Crystal	Space group	Theory	Remark	Energy relative to the composition-weighted average of Hf₃PdCu₂Zn₃ and Sc₃PdCu₂Zn₃ in their P6̄2m forms [meV per atom]
HfSc₂PdCu₂Zn₃	Amm2	r2SCAN	doubtful: it includes the strain energy of another functional's geometry	2.518